Calculated properties

AlHI2 adsorbed on Cu(111) was studied in r2SCAN+rVV10//rev-vdW-DF2 (remark: the same calculation in rev-vdW-DF2 missed its lab check on binding energies), where its harmonic Gibbs free energy of adsorption at 10 Pa and 200 °C equals -1.45 eV, its harmonic Gibbs free energy of adsorption at 10 Pa and 300 °C equals -1.20 eV and its harmonic Gibbs free energy of adsorption at 10 Pa and 400 °C equals -0.94 eV. Within rev-vdW-DF2, CH₂CCH₂ adsorbed on tetragonal MoSi₂(110) with mixed Mo/Si termination (remark: this method missed its lab check on binding energies) is found to have a harmonic Gibbs free energy of adsorption at 10 Pa and 200 °C of -1.09 eV, a harmonic Gibbs free energy of adsorption at 10 Pa and 300 °C of -0.81 eV and a harmonic Gibbs free energy of adsorption at 10 Pa and 400 °C of -0.53 eV. adsorbed C₂H₂ on Ru(101̄1) was studied in optB88-vdW//rev-vdW-DF2 (remark: the same calculation in rev-vdW-DF2 missed its lab check on binding energies), where its harmonic Gibbs free energy of adsorption at 10 Pa and 200 °C equals -1.96 eV, its harmonic Gibbs free energy of adsorption at 10 Pa and 300 °C equals -1.71 eV and its harmonic Gibbs free energy of adsorption at 10 Pa and 400 °C equals -1.46 eV. HI bound to the (001) face of β-Mo₂N terminated by both molybdenum and nitrogen was studied in rev-vdW-DF2 (remark: this method missed its lab check on binding energies), where its harmonic Gibbs free energy of adsorption at 10 Pa and 200 °C equals 0.23 eV, its harmonic Gibbs free energy of adsorption at 10 Pa and 300 °C equals 0.45 eV and its harmonic Gibbs free energy of adsorption at 10 Pa and 400 °C equals 0.66 eV.